formula; symmetry; case; theory; remark; result
beta-silicon nitride; P63/m; point defect Pt_Si, 1E20 defects/cm3 of charge -4, Pt relaxes away from the ideal site, phonon scattering by carriers not included; HSE06 (partly with r2SCAN force constants) + T-matrix and Boltzmann transport; "the same calculation in r2SCAN missed its lab check on dopants that give free carriers; the defect's scattering is probably a little low; this method makes the pure crystal's conductivity far too high"; "average phonon-defect scattering rate at 2 THz due to force-constant changes only 1.3 ns⁻¹; average phonon-defect scattering rate at 3 THz due to force-constant changes only 12 ns⁻¹; average phonon-defect scattering rate at 4 THz due to force-constant changes only 32 ns⁻¹; average phonon-defect scattering rate at 6 THz due to force-constant changes only 230 ns⁻¹; average phonon-defect scattering rate at 8 THz due to force-constant changes only 250 ns⁻¹; average phonon-defect scattering rate at 12 THz due to force-constant changes only 250 ns⁻¹"
cubic aluminum phosphide; -; point defect Si_i, charge state +2, free-carrier scattering neglected, defect concentration 1 × 10²⁰ cm⁻³; PBEsol (partly with r2SCAN force constants) + T-matrix and Boltzmann transport; "the same calculation in r2SCAN missed its lab check on dopants that give free carriers; the defect's scattering is probably a little low"; "average phonon-defect scattering rate at 1 THz due to force-constant changes only 0.39 ns⁻¹; average phonon-defect scattering rate at 1.5 THz due to force-constant changes only 4.0 ns⁻¹; average phonon-defect scattering rate at 2 THz due to force-constant changes only 87 ns⁻¹; average phonon-defect scattering rate at 3 THz due to force-constant changes only 98 ns⁻¹; average phonon-defect scattering rate at 4 THz due to force-constant changes only 110 ns⁻¹; average phonon-defect scattering rate at 6 THz due to force-constant changes only 98 ns⁻¹"
β-silicon carbide; -; point defect Ge_C, q = +2, S = 2/2, without phonon–carrier scattering, n_def = 1×10²⁰ cm⁻³; r2SCAN + T-matrix and Boltzmann transport; "this method missed its lab check on dopants that give free carriers; the defect's scattering is probably a little low; leaves out scattering by the defect's spin or reorientation; rough, as its electronic state depends on the k-points"; "average phonon-defect scattering rate at 2 THz due to force-constant changes only 0.30 ns⁻¹; average phonon-defect scattering rate at 3 THz due to force-constant changes only 1.7 ns⁻¹; average phonon-defect scattering rate at 4 THz due to force-constant changes only 6.6 ns⁻¹; average phonon-defect scattering rate at 6 THz due to force-constant changes only 65 ns⁻¹; average phonon-defect scattering rate at 8 THz due to force-constant changes only 240 ns⁻¹; average phonon-defect scattering rate at 12 THz due to force-constant changes only 110 ns⁻¹"
monoclinic hafnium oxide; P21/c; point defect As_Hf, charge state -1, free-carrier scattering neglected, defect concentration 1 × 10²⁰ cm⁻³; r2SCAN + T-matrix and Boltzmann transport; "this method missed its lab check on dopants that give free carriers; the defect's scattering is probably a little low; the host's anharmonic force constants fit less well than usual"; "average phonon-defect scattering rate at 1.5 THz due to force-constant changes only 1.6 ns⁻¹; average phonon-defect scattering rate at 2 THz due to force-constant changes only 7.1 ns⁻¹; average phonon-defect scattering rate at 3 THz due to force-constant changes only 51 ns⁻¹; average phonon-defect scattering rate at 4 THz due to force-constant changes only 52 ns⁻¹; average phonon-defect scattering rate at 6 THz due to force-constant changes only 54 ns⁻¹; average phonon-defect scattering rate at 8 THz due to force-constant changes only 71 ns⁻¹"
α-Al2O3; R-3c; Si on Al's site, charge +1, no free-carrier scattering, 1e20 defects/cm³; PBEsol (partly with r2SCAN force constants) + T-matrix and Boltzmann transport; "the same calculation in r2SCAN missed its lab check on dopants that give free carriers; the defect's scattering is probably a little low"; "average phonon-defect scattering rate at 2 THz due to force-constant changes only 0.018 ns⁻¹; average phonon-defect scattering rate at 3 THz due to force-constant changes only 0.13 ns⁻¹; average phonon-defect scattering rate at 4 THz due to force-constant changes only 0.58 ns⁻¹; average phonon-defect scattering rate at 6 THz due to force-constant changes only 9.0 ns⁻¹; average phonon-defect scattering rate at 8 THz due to force-constant changes only 31 ns⁻¹; average phonon-defect scattering rate at 12 THz due to force-constant changes only 56 ns⁻¹"
indium gallium zinc oxide; R3m; point defect As_Zn, ordered host, 1×10²⁰ defects per cm³ in charge state +3, excluding free-carrier scattering; HSE06 (partly with r2SCAN force constants) + T-matrix and Boltzmann transport; "the same calculation in r2SCAN missed its lab check on dopants that give free carriers; the defect's scattering is probably a little low; the real, disordered material conducts heat much less well"; "average phonon-defect scattering rate at 0.5 THz due to force-constant changes only 0.16 ns⁻¹; average phonon-defect scattering rate at 1 THz due to force-constant changes only 3.0 ns⁻¹; average phonon-defect scattering rate at 1.5 THz due to force-constant changes only 24 ns⁻¹; average phonon-defect scattering rate at 2 THz due to force-constant changes only 120 ns⁻¹; average phonon-defect scattering rate at 3 THz due to force-constant changes only 89 ns⁻¹; average phonon-defect scattering rate at 4 THz due to force-constant changes only 120 ns⁻¹"
indium arsenide; -; point defect C_In, charge state +1, free-carrier scattering neglected, defect concentration 1 × 10²⁰ cm⁻³; PBEsol (partly with r2SCAN force constants) + T-matrix and Boltzmann transport; "the same calculation in r2SCAN missed its lab check on dopants that give free carriers; the defect's scattering is probably a little low; from a small supercell, whose images affect the defect strongly; the host's gap nearly or wholly closes in this functional"; "average phonon-defect scattering rate at 0.5 THz due to force-constant changes only 0.053 ns⁻¹; average phonon-defect scattering rate at 1 THz due to force-constant changes only 4.7 ns⁻¹; average phonon-defect scattering rate at 1.5 THz due to force-constant changes only 67 ns⁻¹; average phonon-defect scattering rate at 2 THz due to force-constant changes only 84 ns⁻¹"
germanium; -; point defect Al_i, charge state +1, free-carrier scattering neglected, defect concentration 1 × 10²⁰ cm⁻³; PBEsol (partly with r2SCAN force constants) + T-matrix and Boltzmann transport; "the same calculation in r2SCAN missed its lab check on dopants that give free carriers; from a small supercell, whose images affect the defect strongly; the host's gap nearly or wholly closes in this functional"; "average phonon-defect scattering rate at 0.5 THz due to force-constant changes only 0.032 ns⁻¹; average phonon-defect scattering rate at 1 THz due to force-constant changes only 0.51 ns⁻¹; average phonon-defect scattering rate at 1.5 THz due to force-constant changes only 9.6 ns⁻¹; average phonon-defect scattering rate at 2 THz due to force-constant changes only 35 ns⁻¹; average phonon-defect scattering rate at 3 THz due to force-constant changes only 41 ns⁻¹; average phonon-defect scattering rate at 4 THz due to force-constant changes only 150 ns⁻¹"
bixbyite In2O3; Ia-3; Ga on In's site, S6-symmetric In site, neutral, 1e20 defects/cm³; r2SCAN + T-matrix and Boltzmann transport; this method missed its lab check; "average phonon-defect scattering rate at 0.5 THz due to force-constant changes only 0.0020 ns⁻¹; average phonon-defect scattering rate at 1 THz due to force-constant changes only 0.033 ns⁻¹; average phonon-defect scattering rate at 1.5 THz due to force-constant changes only 0.19 ns⁻¹; average phonon-defect scattering rate at 2 THz due to force-constant changes only 0.75 ns⁻¹; average phonon-defect scattering rate at 3 THz due to force-constant changes only 8.4 ns⁻¹; average phonon-defect scattering rate at 4 THz due to force-constant changes only 8.4 ns⁻¹"
zinc oxide; -; point defect Ga_Zn, charge state +1, free-carrier scattering neglected, defect concentration 1 × 10²⁰ cm⁻³; PBEsol (partly with r2SCAN force constants) + T-matrix and Boltzmann transport; "the same calculation in r2SCAN missed its lab check on dopants that give free carriers; the defect's scattering is probably a little low; the longest shear waves are probably too slow"; "average phonon-defect scattering rate at 0.5 THz due to force-constant changes only 0.0080 ns⁻¹; average phonon-defect scattering rate at 1 THz due to force-constant changes only 0.12 ns⁻¹"
C; Fd-3m; Ga on C's site, charge -1, no free-carrier scattering, 1e20 defects/cm³; r2SCAN + T-matrix and Boltzmann transport; this method missed its lab check on dopants that give free carriers; "average phonon-defect scattering rate at 4 THz due to force-constant changes only 0.094 ns⁻¹; average phonon-defect scattering rate at 6 THz due to force-constant changes only 0.50 ns⁻¹; average phonon-defect scattering rate at 8 THz due to force-constant changes only 1.7 ns⁻¹; average phonon-defect scattering rate at 12 THz due to force-constant changes only 14 ns⁻¹; average phonon-defect scattering rate at 16 THz due to force-constant changes only 110 ns⁻¹; average phonon-defect scattering rate at 24 THz due to force-constant changes only 81 ns⁻¹"
wurtzite AlN; P63mc; Pb on Al's site, charge -1, no free-carrier scattering, 1e20 defects/cm³; r2SCAN + T-matrix and Boltzmann transport; "this method missed its lab check on dopants that give free carriers; the defect's scattering is probably a little low"; "average phonon-defect scattering rate at 2 THz due to force-constant changes only 1.4 ns⁻¹; average phonon-defect scattering rate at 3 THz due to force-constant changes only 13 ns⁻¹; average phonon-defect scattering rate at 4 THz due to force-constant changes only 130 ns⁻¹; average phonon-defect scattering rate at 6 THz due to force-constant changes only 150 ns⁻¹; average phonon-defect scattering rate at 8 THz due to force-constant changes only 110 ns⁻¹; average phonon-defect scattering rate at 12 THz due to force-constant changes only 89 ns⁻¹"